Relaxed structures from a DFT study of Ti on Al's site in AlAs (F-43m)

They can include metastable forms and reference structures, such as a clean host or a free molecule. Learned potentials proposed many of the starting structures, and made any amorphous part.

A periodic cell (Al107As108Ti, charge -1, net moment 2 μB), relaxed in HSE06:
216
Lattice="0 0 17.0359 0 17.0361 0 -17.0361 0 0" pbc="T T T"
Al -11.368 0 0
Al -5.668 0 0
Ti 0 0 0
Al -8.518 2.838 0
Al -14.185 2.851 0.027
Al -11.346 5.691 0
Al -5.69 5.69 0
Al 0 5.668 0
Al -14.198 8.518 0
Al -8.518 8.518 0
Al -2.838 8.518 0
Al -11.346 11.346 0
Al -5.69 11.346 0
Al 0 11.368 0
Al -8.518 14.198 0
Al -2.852 14.185 0.027
As -9.94 1.419 1.419
As -4.251 1.42 1.42
As -12.754 4.283 1.421
As -7.099 4.26 1.421
As -1.42 4.251 1.42
As -15.617 7.097 1.419
As -9.931 7.105 1.423
As -4.26 7.099 1.421
As -12.777 9.937 1.421
As -7.105 9.931 1.423
As -1.419 9.94 1.419
As -15.617 12.785 1.42
As -9.937 12.777 1.421
As -4.282 12.754 1.421
As -12.785 15.617 1.42
As -7.097 15.617 1.419
As -15.555 1.482 1.481
As -1.482 15.555 1.482
Al -8.518 0 2.838
Al -11.357 2.842 2.842
Al -5.673 2.833 2.833
Al -14.195 5.679 2.841
Al -8.517 5.678 2.84
Al -2.833 5.673 2.833
Al -11.358 8.519 2.84
Al -5.678 8.517 2.84
Al 0 8.518 2.838
Al -14.203 11.364 2.833
Al -8.519 11.358 2.84
Al -2.842 11.357 2.842
Al -11.364 14.203 2.833
Al -5.679 14.195 2.841
Al -14.185 0.027 2.851
Al -17.009 2.851 2.851
Al -0.027 14.185 2.851
Al -2.852 17.009 2.851
As -12.754 1.421 4.282
As -7.099 1.421 4.259
As -1.42 1.42 4.251
As -15.615 4.283 4.282
As -9.935 4.262 4.261
As -4.258 4.258 4.257
As -12.775 7.101 4.261
As -7.098 7.098 4.26
As -1.421 7.099 4.259
As -15.615 9.937 4.259
As -9.938 9.938 4.26
As -4.261 9.935 4.261
As -12.779 12.779 4.257
As -7.101 12.775 4.261
As -1.421 12.754 4.282
As -15.617 15.617 4.251
As -9.937 15.615 4.259
As -4.282 15.615 4.282
Al -11.346 0.001 5.69
Al -5.69 0 5.69
Al 0 0 5.668
Al -14.195 2.842 5.679
Al -8.517 2.84 5.678
Al -2.833 2.833 5.672
Al -11.357 5.679 5.679
Al -5.676 5.676 5.676
Al 0 5.69 5.69
Al -14.196 8.519 5.678
Al -8.518 8.518 5.678
Al -2.84 8.517 5.678
Al 0 11.346 5.69
Al -11.36 11.36 5.676
Al -5.679 11.357 5.679
Al -14.203 14.203 5.672
Al -8.519 14.196 5.678
Al -2.842 14.195 5.679
As -15.617 1.419 7.096
As -9.931 1.423 7.105
As -4.26 1.421 7.099
As -12.775 4.261 7.101
As -7.098 4.261 7.098
As -1.421 4.26 7.099
As -15.613 7.105 7.105
As -9.937 7.099 7.099
As -4.261 7.098 7.098
As -12.776 9.938 7.098
As -7.099 9.937 7.099
As -1.423 9.931 7.105
As -15.615 12.777 7.099
As -9.938 12.776 7.098
As -4.261 12.775 7.101
As -12.777 15.615 7.099
As -7.105 15.613 7.105
As -1.419 15.617 7.096
Al -14.198 0 8.518
Al -8.518 0 8.518
Al -2.838 0 8.518
Al -11.358 2.84 8.519
Al -5.678 2.84 8.517
Al 0 2.838 8.518
Al -14.196 5.678 8.519
Al -8.518 5.679 8.518
Al -2.84 5.678 8.517
Al -11.358 8.518 8.518
Al -5.678 8.518 8.518
Al 0 8.518 8.518
Al -14.196 11.358 8.517
Al -8.518 11.358 8.518
Al -2.84 11.358 8.519
Al -11.358 14.196 8.517
Al -5.678 14.196 8.519
Al 0 14.198 8.518
As -12.777 1.421 9.937
As -7.105 1.423 9.931
As -1.419 1.419 9.939
As -15.615 4.26 9.937
As -9.938 4.261 9.938
As -4.261 4.261 9.935
As -12.776 7.098 9.938
As -7.099 7.099 9.937
As -1.423 7.105 9.931
As -15.613 9.931 9.931
As -9.937 9.937 9.937
As -4.261 9.938 9.938
As -12.775 12.775 9.935
As -7.098 12.776 9.938
As -1.421 12.777 9.937
As -15.617 15.617 9.939
As -9.931 15.613 9.931
As -4.26 15.615 9.937
Al -11.346 0 11.345
Al -5.69 0.001 11.346
Al 0 5.69 11.346
Al 0 11.346 11.346
Al 0 0 11.368
Al -14.203 2.833 11.363
Al -8.519 2.84 11.358
Al -2.842 2.842 11.357
Al -11.36 5.676 11.36
Al -5.679 5.679 11.357
Al -14.196 8.517 11.358
Al -8.518 8.518 11.357
Al -2.84 8.519 11.358
Al -11.357 11.357 11.357
Al -5.676 11.36 11.36
Al -14.195 14.195 11.357
Al -8.517 14.196 11.358
Al -2.833 14.203 11.363
As -15.616 1.42 12.785
As -9.937 1.421 12.776
As -4.282 1.421 12.754
As -12.779 4.258 12.778
As -7.101 4.261 12.775
As -1.421 4.282 12.754
As -15.615 7.099 12.776
As -9.938 7.098 12.775
As -4.261 7.101 12.775
As -12.775 9.935 12.775
As -7.098 9.938 12.775
As -1.421 9.937 12.776
As -15.615 12.754 12.753
As -9.935 12.775 12.774
As -4.258 12.779 12.778
As -12.754 15.615 12.753
As -7.099 15.615 12.776
As -1.42 15.617 12.785
Al -8.518 0 14.198
Al -2.851 0.027 14.185
Al -11.364 2.833 14.203
Al -5.679 2.842 14.194
Al -0.027 2.851 14.185
Al -14.203 5.673 14.203
Al -8.519 5.678 14.196
Al -2.842 5.679 14.194
Al -11.358 8.517 14.196
Al -5.678 8.519 14.196
Al 0 8.518 14.198
Al -14.195 11.357 14.194
Al -8.517 11.358 14.196
Al -2.833 11.364 14.203
Al -17.009 14.185 14.184
Al -11.357 14.195 14.194
Al -5.673 14.203 14.203
Al -14.185 17.009 14.184
As -12.785 1.42 15.616
As -7.097 1.419 15.617
As -1.481 1.481 15.555
As -15.616 4.251 15.616
As -9.937 4.26 15.615
As -4.282 4.282 15.615
As -12.777 7.099 15.615
As -7.105 7.105 15.613
As -1.419 7.097 15.617
As -15.617 9.94 15.617
As -9.931 9.931 15.613
As -4.26 9.937 15.615
As -12.754 12.754 15.615
As -7.099 12.777 15.615
As -1.42 12.785 15.616
As -15.555 15.555 15.554
As -9.94 15.617 15.617
As -4.251 15.617 15.616
Al -2.851 2.851 17.009
Al -14.185 14.185 17.009

A periodic cell (Al107As108Ti, net moment 1 μB), relaxed in HSE06:
216
Lattice="0 0 17.0359 0 17.0361 0 -17.0361 0 0" pbc="T T T"
Al -11.358 0 0
Al -5.678 0 0
Ti 0 0 0
Al -14.193 2.844 0.004
Al -8.518 2.839 0
Al -11.355 5.681 0
Al -5.681 5.681 0
Al 0 5.678 0
Al -14.197 8.518 0
Al -8.518 8.518 0
Al -2.839 8.518 0
Al -11.355 11.355 0
Al -5.681 11.355 0
Al 0 11.358 0
Al -8.518 14.197 0
Al -2.844 14.193 0.004
As -9.938 1.419 1.42
As -4.257 1.419 1.42
As -12.773 4.263 1.421
As -7.099 4.259 1.42
As -1.419 4.257 1.42
As -15.617 7.098 1.42
As -9.936 7.1 1.42
As -4.259 7.099 1.42
As -12.777 9.938 1.42
As -7.1 9.936 1.42
As -1.419 9.938 1.42
As -15.618 12.779 1.42
As -9.938 12.777 1.42
As -4.263 12.773 1.421
As -12.78 15.618 1.42
As -7.098 15.617 1.42
As -15.587 1.449 1.478
As -1.449 15.587 1.478
Al -8.518 0 2.84
Al -11.356 2.839 2.841
Al -5.678 2.839 2.838
Al -14.197 5.68 2.841
Al -8.517 5.679 2.839
Al -2.84 5.678 2.838
Al -11.357 8.519 2.839
Al -5.679 8.517 2.839
Al 0 8.518 2.84
Al -14.197 11.358 2.838
Al -8.519 11.357 2.839
Al -2.839 11.356 2.841
Al -11.358 14.197 2.838
Al -5.68 14.197 2.841
Al -14.178 0.001 2.864
Al -2.859 -0.001 2.864
Al 0.001 2.859 2.864
Al -0.001 14.177 2.864
As -12.762 1.422 4.277
As -7.098 1.421 4.258
As -1.423 1.423 4.267
As -15.614 4.274 4.277
As -9.937 4.26 4.259
As -4.259 4.259 4.259
As -12.776 7.099 4.259
As -7.099 7.099 4.259
As -1.421 7.098 4.258
As -15.615 9.938 4.258
As -9.937 9.937 4.259
As -4.26 9.937 4.259
As -12.777 12.777 4.259
As -7.099 12.776 4.259
As -1.422 12.762 4.277
As -15.614 15.614 4.267
As -9.938 15.615 4.258
As -4.274 15.614 4.277
Al -5.688 0.002 5.688
Al 0 0 5.682
Al -14.195 2.841 5.684
Al -8.517 2.841 5.677
Al -2.842 2.842 5.684
Al -11.356 5.68 5.678
Al -5.679 5.679 5.678
Al -0.002 5.688 5.688
Al -14.195 8.519 5.677
Al -8.518 8.518 5.679
Al -2.841 8.517 5.677
Al -17.034 11.348 5.688
Al -11.357 11.357 5.678
Al -5.68 11.356 5.678
Al -14.194 14.194 5.684
Al -8.519 14.195 5.677
Al -2.841 14.195 5.684
Al -11.348 17.034 5.688
As -15.616 1.42 7.1
As -9.933 1.422 7.101
As -4.262 1.421 7.101
As -12.774 4.262 7.1
As -7.099 4.261 7.097
As -1.421 4.262 7.101
As -15.614 7.103 7.101
As -9.937 7.099 7.098
As -4.261 7.099 7.097
As -12.776 9.937 7.097
As -7.099 9.937 7.098
As -1.422 9.933 7.101
As -15.615 12.774 7.101
As -9.937 12.776 7.097
As -4.262 12.774 7.1
As -12.774 15.615 7.101
As -7.103 15.614 7.101
As -1.42 15.616 7.1
Al -14.195 0 8.518
Al -8.518 0 8.518
Al -2.841 0 8.518
Al -11.355 2.841 8.518
Al -5.681 2.841 8.519
Al 0 2.841 8.518
Al -14.195 5.681 8.518
Al -8.518 5.679 8.518
Al -2.841 5.681 8.519
Al -11.357 8.518 8.518
Al -5.679 8.518 8.518
Al 0 8.518 8.518
Al -14.195 11.355 8.519
Al -8.518 11.357 8.518
Al -2.842 11.355 8.518
Al -11.355 14.195 8.519
Al -5.681 14.195 8.518
Al 0 14.195 8.518
As -12.774 1.421 9.935
As -7.103 1.422 9.935
As -1.42 1.42 9.936
As -15.615 4.262 9.935
As -9.937 4.261 9.939
As -4.262 4.262 9.936
As -12.776 7.099 9.939
As -7.099 7.099 9.938
As -1.422 7.103 9.935
As -15.614 9.933 9.935
As -9.937 9.937 9.938
As -4.261 9.937 9.939
As -12.774 12.774 9.936
As -7.099 12.776 9.939
As -1.421 12.774 9.935
As -15.616 15.616 9.936
As -9.933 15.614 9.935
As -4.262 15.615 9.935
Al -11.348 0.002 11.348
Al -17.034 5.688 11.348
Al -0.002 11.348 11.348
Al -5.688 17.034 11.348
Al 0 0 11.354
Al -14.194 2.842 11.352
Al -8.519 2.841 11.359
Al -2.841 2.841 11.352
Al -11.357 5.679 11.358
Al -5.68 5.68 11.358
Al -14.195 8.517 11.359
Al -8.518 8.518 11.358
Al -2.841 8.519 11.359
Al -11.356 11.356 11.358
Al -5.679 11.357 11.358
Al -14.195 14.195 11.352
Al -8.517 14.195 11.359
Al -2.842 14.194 11.352
As -15.614 1.423 12.769
As -9.938 1.421 12.778
As -4.274 1.422 12.76
As -12.777 4.259 12.777
As -7.099 4.26 12.777
As -1.422 4.274 12.759
As -15.615 7.098 12.778
As -9.938 7.099 12.777
As -4.26 7.099 12.777
As -12.776 9.937 12.777
As -7.099 9.937 12.777
As -1.421 9.938 12.778
As -15.614 12.762 12.76
As -9.937 12.776 12.777
As -4.259 12.777 12.777
As -12.762 15.614 12.76
As -7.098 15.615 12.778
As -1.423 15.614 12.769
Al -14.178 -0.001 14.172
Al -8.518 0 14.196
Al -2.859 0.001 14.172
Al -11.358 2.84 14.198
Al -5.68 2.839 14.195
Al -0.001 2.859 14.172
Al -14.197 5.678 14.198
Al -8.519 5.679 14.197
Al -2.839 5.68 14.195
Al -11.357 8.517 14.197
Al -5.679 8.519 14.197
Al 0 8.518 14.196
Al -14.197 11.356 14.195
Al -8.517 11.357 14.197
Al -2.84 11.358 14.198
Al -11.356 14.197 14.195
Al -5.678 14.197 14.198
Al 0.001 14.177 14.172
As -12.78 1.419 15.616
As -7.098 1.419 15.616
As -1.449 1.449 15.558
As -15.618 4.257 15.616
As -9.938 4.259 15.617
As -4.263 4.263 15.615
As -12.777 7.099 15.617
As -7.1 7.1 15.616
As -1.419 7.098 15.616
As -15.617 9.938 15.616
As -9.936 9.936 15.616
As -4.259 9.938 15.617
As -12.773 12.773 15.615
As -7.099 12.777 15.617
As -1.419 12.779 15.616
As -15.588 15.587 15.558
As -9.938 15.617 15.616
As -4.257 15.618 15.616
Al -2.844 2.844 17.032
Al -14.193 14.193 17.032

A periodic cell (Al107As108Ti, charge +1), relaxed in HSE06:
216
Lattice="0 0 17.0359 0 17.0361 0 -17.0361 0 0" pbc="T T T"
Al -11.345 0 0
Al -5.692 0 0
Ti 0 0 0
Al -8.518 2.842 0
Al -2.861 2.861 0.026
Al -5.681 5.681 0.004
Al 0 5.692 0
Al -14.194 8.518 0
Al -8.518 8.518 0
Al -2.842 8.518 0
Al 0 11.345 0
Al -11.355 11.355 0.003
Al -14.175 14.175 0.026
Al -8.518 14.194 0
As -15.609 1.427 1.427
As -9.935 1.42 1.421
As -4.27 1.42 1.42
As -12.776 4.26 1.423
As -7.1 4.26 1.42
As -1.42 4.27 1.42
As -15.616 7.101 1.421
As -9.938 7.098 1.42
As -4.26 7.1 1.42
As -12.776 9.936 1.42
As -7.098 9.938 1.42
As -1.421 9.935 1.421
As -15.616 12.766 1.42
As -9.936 12.776 1.42
As -4.26 12.776 1.423
As -12.766 15.616 1.42
As -7.101 15.616 1.421
As -1.427 15.609 1.427
Al -8.518 0 2.842
Al -11.353 2.839 2.839
Al -5.687 2.846 2.846
Al -14.197 5.684 2.839
Al -8.519 5.68 2.841
Al -2.846 5.687 2.846
Al -11.356 8.517 2.841
Al -5.681 8.519 2.841
Al 0 8.518 2.842
Al -14.19 11.349 2.846
Al -8.517 11.356 2.841
Al -2.839 11.353 2.839
Al -11.349 14.19 2.846
Al -5.683 14.197 2.839
Al -2.861 0.026 2.861
Al -0.026 2.861 2.861
Al -17.011 14.175 2.861
Al -14.175 17.011 2.861
As -12.776 1.423 4.26
As -7.1 1.42 4.261
As -1.42 1.42 4.27
As -15.613 4.26 4.26
As -9.938 4.259 4.259
As -4.26 4.26 4.26
As -12.777 7.098 4.259
As -7.099 7.099 4.26
As -1.42 7.1 4.261
As -15.616 9.936 4.261
As -9.937 9.937 4.26
As -4.259 9.938 4.259
As -12.776 12.776 4.26
As -7.098 12.777 4.259
As -1.423 12.776 4.26
As -15.616 15.616 4.27
As -9.936 15.616 4.261
As -4.26 15.613 4.26
Al -5.681 0.003 5.681
Al 0 0 5.692
Al -14.197 2.839 5.684
Al -8.519 2.841 5.681
Al -2.846 2.846 5.687
Al -11.357 5.679 5.679
Al -5.681 5.681 5.681
Al -0.003 5.681 5.681
Al -14.195 8.517 5.681
Al -8.518 8.518 5.68
Al -2.841 8.519 5.681
Al -17.033 11.355 5.681
Al -11.355 11.355 5.681
Al -5.679 11.357 5.679
Al -14.19 14.19 5.687
Al -8.517 14.195 5.681
Al -2.839 14.197 5.684
Al -11.355 17.033 5.681
As -15.616 1.421 7.101
As -9.938 1.42 7.098
As -4.26 1.42 7.1
As -12.777 4.259 7.098
As -7.099 4.259 7.099
As -1.42 4.26 7.1
As -15.616 7.098 7.098
As -9.938 7.098 7.098
As -4.259 7.099 7.099
As -12.777 9.937 7.099
As -7.098 9.938 7.098
As -1.42 9.938 7.098
As -15.616 12.776 7.1
As -9.937 12.777 7.099
As -4.259 12.777 7.098
As -12.776 15.616 7.1
As -7.098 15.616 7.098
As -1.421 15.616 7.101
Al -14.194 0 8.518
Al -8.518 0 8.518
Al -2.842 0 8.518
Al -11.356 2.841 8.517
Al -5.68 2.841 8.519
Al 0 2.842 8.518
Al -14.195 5.68 8.517
Al -8.518 5.68 8.518
Al -2.841 5.68 8.519
Al -11.356 8.518 8.518
Al -5.68 8.518 8.518
Al 0 8.518 8.518
Al -14.195 11.356 8.519
Al -8.518 11.356 8.518
Al -2.841 11.356 8.517
Al -11.356 14.195 8.519
Al -5.68 14.195 8.517
Al 0 14.194 8.518
As -12.776 1.42 9.936
As -7.098 1.42 9.938
As -1.421 1.421 9.935
As -15.616 4.26 9.936
As -9.937 4.259 9.937
As -4.259 4.259 9.938
As -12.777 7.099 9.937
As -7.098 7.098 9.938
As -1.42 7.098 9.938
As -15.616 9.938 9.938
As -9.938 9.938 9.938
As -4.259 9.937 9.937
As -12.777 12.777 9.938
As -7.099 12.777 9.937
As -1.42 12.776 9.936
As -15.616 15.616 9.935
As -9.938 15.616 9.938
As -4.26 15.616 9.936
Al 0 0 11.344
Al -14.19 2.846 11.349
Al -2.846 14.19 11.349
Al -11.355 0.003 11.355
Al -8.517 2.841 11.356
Al -2.839 2.839 11.353
Al -17.033 5.681 11.355
Al -11.355 5.681 11.355
Al -5.679 5.679 11.357
Al -14.195 8.519 11.356
Al -8.518 8.518 11.356
Al -2.841 8.517 11.356
Al -11.357 11.357 11.357
Al -5.681 11.355 11.355
Al -0.003 11.355 11.355
Al -14.197 14.197 11.353
Al -8.519 14.195 11.356
Al -5.681 17.033 11.355
As -15.616 1.42 12.766
As -9.936 1.42 12.776
As -4.26 1.423 12.776
As -12.776 4.26 12.776
As -7.098 4.259 12.777
As -1.423 4.26 12.776
As -15.616 7.1 12.776
As -9.937 7.099 12.777
As -4.259 7.098 12.777
As -12.777 9.938 12.777
As -7.099 9.937 12.777
As -1.42 9.936 12.776
As -15.613 12.776 12.776
As -9.938 12.777 12.777
As -4.26 12.776 12.776
As -12.776 15.613 12.776
As -7.1 15.616 12.776
As -1.42 15.616 12.766
Al -14.175 0.026 14.175
Al -8.518 0 14.194
Al -11.349 2.846 14.19
Al -5.684 2.839 14.197
Al -17.01 2.861 14.175
Al -14.19 5.687 14.19
Al -8.517 5.68 14.195
Al -2.839 5.684 14.197
Al -11.356 8.519 14.195
Al -5.68 8.517 14.195
Al 0 8.518 14.194
Al -2.846 11.349 14.19
Al -14.197 11.353 14.197
Al -8.519 11.356 14.195
Al -11.353 14.197 14.197
Al -5.687 14.19 14.19
Al -0.026 14.175 14.175
Al -2.861 17.01 14.175
As -12.766 1.42 15.616
As -7.101 1.421 15.616
As -1.427 1.427 15.609
As -15.616 4.27 15.616
As -9.936 4.26 15.616
As -4.26 4.26 15.613
As -12.776 7.1 15.616
As -7.098 7.098 15.616
As -1.421 7.101 15.616
As -15.616 9.935 15.616
As -9.938 9.938 15.616
As -4.26 9.936 15.616
As -12.776 12.776 15.613
As -7.1 12.776 15.616
As -1.42 12.766 15.616
As -15.609 15.609 15.609
As -9.935 15.616 15.616
As -4.27 15.616 15.616
Al -14.175 2.861 17.01
Al -11.355 5.681 17.033
Al -5.681 11.355 17.033
Al -2.861 14.175 17.01

A periodic cell (Al107As108Ti, charge +1), relaxed in HSE06:
216
Lattice="0 0 17.0359 0 17.0361 0 -17.0361 0 0" pbc="T T T"
Al -11.345 0 0
Al -5.692 0 0
Ti 0 0 0
Al -8.518 2.842 0
Al -2.861 2.861 0.025
Al -5.681 5.682 0.003
Al 0 5.692 0
Al -14.194 8.518 0
Al -8.518 8.518 0
Al -2.842 8.518 0
Al 0 11.345 0
Al -11.355 11.355 0.003
Al -14.175 14.175 0.026
Al -8.518 14.194 0
As -15.609 1.427 1.427
As -9.935 1.421 1.42
As -4.27 1.42 1.42
As -12.776 4.26 1.423
As -7.1 4.261 1.42
As -1.42 4.27 1.42
As -15.616 7.102 1.42
As -9.938 7.098 1.42
As -4.261 7.1 1.42
As -12.776 9.936 1.42
As -7.098 9.938 1.42
As -1.421 9.935 1.42
As -15.616 12.766 1.42
As -9.936 12.776 1.42
As -4.26 12.776 1.423
As -12.766 15.616 1.42
As -7.101 15.616 1.42
As -1.427 15.609 1.427
Al -8.518 0 2.842
Al -11.353 2.839 2.839
Al -5.687 2.846 2.846
Al -14.197 5.684 2.839
Al -8.519 5.681 2.841
Al -2.846 5.687 2.846
Al -11.356 8.517 2.841
Al -5.681 8.519 2.841
Al 0 8.518 2.842
Al -14.19 11.349 2.846
Al -8.517 11.356 2.841
Al -2.839 11.353 2.839
Al -11.349 14.19 2.846
Al -5.684 14.197 2.839
Al -2.861 0.026 2.861
Al -0.026 2.861 2.861
Al -17.01 14.175 2.861
Al -14.175 17.011 2.861
As -12.776 1.423 4.26
As -7.1 1.42 4.26
As -1.42 1.42 4.27
As -15.613 4.26 4.26
As -9.938 4.259 4.259
As -4.26 4.26 4.26
As -12.777 7.098 4.259
As -7.099 7.099 4.259
As -1.42 7.1 4.26
As -15.616 9.936 4.26
As -9.937 9.937 4.259
As -4.259 9.938 4.259
As -12.776 12.776 4.26
As -7.098 12.777 4.259
As -1.423 12.776 4.26
As -15.616 15.616 4.27
As -9.936 15.616 4.26
As -4.26 15.613 4.26
Al -5.681 0.004 5.681
Al 0 0 5.691
Al -14.197 2.839 5.683
Al -8.519 2.841 5.68
Al -2.846 2.846 5.687
Al -11.357 5.68 5.679
Al -5.681 5.681 5.681
Al -0.003 5.682 5.681
Al -14.195 8.517 5.68
Al -8.518 8.518 5.68
Al -2.841 8.519 5.68
Al -17.033 11.355 5.681
Al -11.355 11.355 5.681
Al -5.68 11.357 5.679
Al -14.19 14.19 5.687
Al -8.517 14.195 5.68
Al -2.839 14.197 5.683
Al -11.355 17.033 5.681
As -15.616 1.421 7.101
As -9.938 1.42 7.098
As -4.261 1.42 7.1
As -12.777 4.259 7.098
As -7.099 4.26 7.099
As -1.42 4.261 7.1
As -15.616 7.098 7.098
As -9.938 7.098 7.098
As -4.26 7.099 7.099
As -12.777 9.937 7.099
As -7.098 9.938 7.098
As -1.42 9.938 7.098
As -15.616 12.776 7.1
As -9.937 12.777 7.099
As -4.259 12.777 7.098
As -12.776 15.616 7.1
As -7.098 15.616 7.098
As -1.421 15.616 7.101
Al -14.194 0 8.518
Al -8.518 0 8.518
Al -2.842 0 8.518
Al -11.356 2.841 8.517
Al -5.681 2.841 8.519
Al 0 2.842 8.518
Al -14.195 5.681 8.517
Al -8.518 5.68 8.518
Al -2.841 5.681 8.519
Al -11.356 8.518 8.518
Al -5.68 8.518 8.518
Al 0 8.518 8.518
Al -14.195 11.356 8.519
Al -8.518 11.356 8.518
Al -2.841 11.356 8.517
Al -11.356 14.195 8.519
Al -5.681 14.195 8.517
Al 0 14.194 8.518
As -12.776 1.42 9.936
As -7.098 1.42 9.938
As -1.421 1.421 9.935
As -15.616 4.261 9.936
As -9.937 4.26 9.937
As -4.259 4.259 9.938
As -12.777 7.099 9.937
As -7.098 7.099 9.938
As -1.42 7.098 9.938
As -15.616 9.938 9.938
As -9.938 9.938 9.938
As -4.26 9.937 9.937
As -12.777 12.777 9.938
As -7.099 12.777 9.937
As -1.42 12.776 9.936
As -15.616 15.616 9.935
As -9.938 15.616 9.938
As -4.261 15.617 9.936
Al 0 0 11.344
Al -14.19 2.846 11.349
Al -2.846 14.19 11.349
Al -11.355 0.004 11.354
Al -8.517 2.841 11.355
Al -2.839 2.839 11.352
Al -17.033 5.682 11.355
Al -11.355 5.681 11.355
Al -5.68 5.68 11.356
Al -14.195 8.519 11.355
Al -8.518 8.518 11.356
Al -2.841 8.517 11.355
Al -11.357 11.357 11.357
Al -5.681 11.355 11.355
Al -0.003 11.355 11.355
Al -14.197 14.197 11.352
Al -8.519 14.195 11.355
Al -5.682 17.033 11.355
As -15.616 1.42 12.766
As -9.936 1.42 12.775
As -4.26 1.423 12.776
As -12.776 4.26 12.776
As -7.098 4.259 12.777
As -1.423 4.26 12.776
As -15.616 7.1 12.775
As -9.937 7.099 12.776
As -4.259 7.098 12.777
As -12.777 9.938 12.777
As -7.099 9.937 12.776
As -1.42 9.936 12.775
As -15.613 12.776 12.776
As -9.938 12.777 12.777
As -4.26 12.776 12.776
As -12.776 15.614 12.776
As -7.1 15.617 12.775
As -1.42 15.616 12.766
Al -14.175 0.026 14.175
Al -8.518 0 14.194
Al -11.349 2.846 14.19
Al -5.684 2.839 14.197
Al -17.011 2.861 14.175
Al -14.19 5.687 14.19
Al -8.517 5.681 14.195
Al -2.839 5.684 14.197
Al -11.356 8.519 14.195
Al -5.681 8.517 14.195
Al 0 8.518 14.194
Al -2.846 11.349 14.19
Al -14.197 11.353 14.197
Al -8.519 11.356 14.195
Al -11.353 14.197 14.197
Al -5.687 14.19 14.19
Al -0.026 14.175 14.175
Al -2.861 17.011 14.175
As -12.766 1.42 15.616
As -7.101 1.421 15.615
As -1.427 1.427 15.609
As -15.616 4.27 15.616
As -9.936 4.261 15.616
As -4.26 4.26 15.613
As -12.776 7.1 15.616
As -7.098 7.098 15.616
As -1.421 7.102 15.615
As -15.616 9.935 15.615
As -9.938 9.938 15.616
As -4.261 9.936 15.616
As -12.776 12.776 15.613
As -7.1 12.776 15.616
As -1.42 12.766 15.616
As -15.609 15.609 15.609
As -9.935 15.616 15.615
As -4.27 15.616 15.616
Al -14.175 2.861 17.01
Al -11.355 5.682 17.033
Al -5.681 11.355 17.032
Al -2.861 14.175 17.01
